In<sub>4</sub>BSb<sub>5</sub> (#8) was studied in HSE06 hybrid DFT, where its density of states within about 0.4 eV of the Fermi level equals 0.030 states/eV per atom.
The (11-20) face of CsKCd<sub>2</sub>Sb<sub>2</sub> (#164) (9.6 Å film) was studied in TASK, where its electron affinity equals 1.8 eV.
Within r2SCAN+rVV10, ScCd3InO6 (R3m) is found to have a calculated widest gap near the Fermi level of 0.765 eV and a calculated gap between filled and empty levels of 0.765 eV.
Ag<sub>2</sub>ZnSiO<sub>4</sub> (#7) was studied in HSE06 hybrid DFT, where its calculated widest gap near the Fermi level equals 2.249 eV and its calculated gap between filled and empty levels equals 2.249 eV.
The point defect Ba<sub>La</sub> in LaIr<sub>3</sub>Pt<sub>2</sub> (#191) (1 in 6) was studied in HSE06 hybrid DFT (remark: doubtful), where its substitution energy equals 2.6 eV.
A neutral Sn interstitial in Ba2TiSnO6 (Amm2) (30-atom cell, from the pure elements) was studied in PET-OMat-S (machine-learned potential), where its formation energy equals 8.4 eV.
The neutral point defect v<sub>Si</sub> (site 2 of 11) in Ge<sub>4</sub>Si<sub>11</sub>C (#8) (32-atom cell, from the pure elements) was studied in DFT-LDA (remark: doubtful: it includes the strain energy of another functional's geometry), where its formation energy equals 3.0 eV.
The (10-10) face of IrNi (#166) (6.1 Å film) was studied in DFT (PBEsol), where its density of states within about 0.2 eV of the Fermi level equals 1.717 states/eV per atom.
The point defect Al<sub>Mn</sub> in HMnNiO<sub>3</sub> (#36) (1 in 4) was studied in GW (G₀W₀@r2SCAN), where its calculated widest gap near the Fermi level equals 3.450 eV and its calculated gap between filled and empty levels equals 3.450 eV.
Within PET-OMAD-S (machine-learned potential), Be4HfZr (C2/m) is found to have a volume of 13 Å³ per atom.
The neutral point defect Va<sub>Ge</sub> (next to 2 Ge and 8 Ta) in Ta<sub>4</sub>VGe<sub>3</sub> (#15) (32-atom cell, from the pure elements) was studied in HSE06 hybrid DFT (remark: doubtful: it includes the strain energy of another functional's geometry), where its formation energy equals 1.8 eV.
Within AM05, the (110) face of TiCoNiCu (#99) (4.2 Å film) (remark: doubtful: the average over energy may be far from the value at the Fermi level itself, and can even change the other way) is found to have a density of states within about 0.2 eV of the Fermi level of 0.975 states/eV per atom.
Within r2SCAN+rVV10, the neutral point defect Si<sub>Ga</sub> in Y<sub>3</sub>NiGa<sub>3</sub>Si<sub>2</sub> (#157) (27-atom cell, from the pure elements) is found to have a formation energy of 0.4 eV.
Within DFT (PBEsol), a neutral Cd vacancy (site 4 of 4) in Cd4Zn2Se5Te (Cm) (36-atom cell, from the pure elements) is found to have a formation energy of 3.0 eV.
The point defect Se<sub>S</sub> (next to 1 In, 2 Mg and 1 Sc) in MgScInS<sub>4</sub> (#74) (1 in 16) was studied in r2SCAN meta-GGA, where its substitution energy equals 0.4 eV.
Hf<sub>3</sub>Mn<sub>2</sub>Ag (#123) was studied in DFT (PBEsol), where its lattice constant a equals 3.115 Å, its lattice constant c equals 10.19 Å, its density equals 12.65 g/cm³, its mean distance to the nearest neighbour equals 2.711 Å and its shortest distance between two atoms equals 2.635 Å.
Within HISS, the point defect Mg<sub>Sc</sub> (next to 12 Al, 3 La and 1 Sc) in LaSc<sub>3</sub>Al<sub>8</sub> (#8) (1 in 9) is found to have a density of states within about 0.4 eV of the Fermi level of 0.420 states/eV per atom.
A neutral Ti-on-Ru antisite in Ti4RuCoCu2 (P4mm) (32-atom cell) was studied in r2SCAN meta-GGA (remark: doubtful), where its mean outward shift of the defect site's first shell of neighbours equals 0.026 Å and its largest shift of a host atom equals 0.093 Å.
Within r2SCAN meta-GGA, the point defect Ta<sub>As</sub> in Cu<sub>3</sub>AsS<sub>4</sub> (#215) (1 in 4) is found to have a lattice constant a of 5.267 Å, a mean distance from the doped site to its 4 nearest neighbours of 2.306 Å and a change in volume per atom of 0.621 %.
The (100) face of Ge<sub>5</sub>Si (#4) (11.8 Å film, hydrogen-capped) was studied in HSE06 hybrid DFT, where its distance between the film's outermost nuclei other than H equals 10.87 Å and its shortest distance between two atoms other than H equals 2.396 Å.
MoGeO<sub>2</sub> (#166) was studied in DFT (PBEsol), where its density of states within about 0.2 eV of the Fermi level equals 0.335 states/eV per atom, its mean Fermi velocity equals 6.224 10⁵ m/s, its shear modulus (Hill average) equals 82.91 GPa, its Young's modulus (Hill average) equals 212.0 GPa, its elastic constant C11 equals 308.2 GPa and its elastic constant C12 equals 113.3 GPa.
Ti2RhSi2 (C2/m) was studied in DFT (PBEsol), where its formation energy equals -0.9 eV per atom.
Within r2SCAN meta-GGA, the (110) face of NaCl-type GaTe (10.2 Å film) is found to have a surface energy of 0.4 J/m².
Within r2SCAN meta-GGA, the point defect Au<sub>Rh</sub> in Cr<sub>2</sub>Rh (#227) (1 in 8) is found to have a density of states within about 0.4 eV of the Fermi level of 0.847 states/eV per atom.
Within PET-MAD-S 1.6 (machine-learned potential), BaRuIrAs<sub>2</sub> (#119) is found to have a formation energy of -0.8 eV per atom.
The (110) face of Mg<sub>5</sub>HfAg<sub>4</sub> (#123) (6.7 Å film) was studied in HSE06 hybrid DFT, where its work function equals 3.8 eV.
Within DFT (PBEsol), the point defect Ni<sub>Ir</sub> (site 4 of 5) in MoFe<sub>3</sub>Ir<sub>12</sub> (#123) (4.17% Ni) (remark: not the ground state) is found to have a lattice constant a of 3.786 Å, a lattice constant c of 15.16 Å, a mean distance from the doped site to its 12 nearest neighbours of 2.671 Å and a change in volume per atom of -0.711 %.
The point defect N<sub>O</sub> (next to 1 Bi) in La<sub>6</sub>BiO<sub>12</sub> (#148) (1 in 24) was studied in SevenNet-l3i5 (machine-learned potential), where its substitution energy equals 4.8 eV.
Zr<sub>3</sub>Ti<sub>2</sub>Zn (#123) was studied in DFT-LDA (remark: doubtful: it includes the strain energy of another functional's geometry), where its formation energy equals 0.0 eV per atom.
The neutral point defect v<sub>In</sub> in In<sub>3</sub>GaAl<sub>2</sub>N<sub>6</sub> (#146) (24-atom cell) was studied in DFT-LDA, where its net spin moment of the cell equals 3 μB and its largest spin moment on one atom equals 0.758 μB.
The point defect Cd<sub>Au</sub> (14-fold site) in Mg<sub>4</sub>Au<sub>3</sub>As (#166) (1 in 12) was studied in r2SCAN meta-GGA, where its lattice constant a equals 4.635 Å, its mean distance from the doped site to its 14 nearest neighbours equals 3.094 Å and its change in volume per atom equals 1.548 %.
The (010) face of Fe<sub>5</sub>Zn (#65) (17.8 Å film) was studied in DFT (PBEsol), where its surface energy equals 3.0 J/m².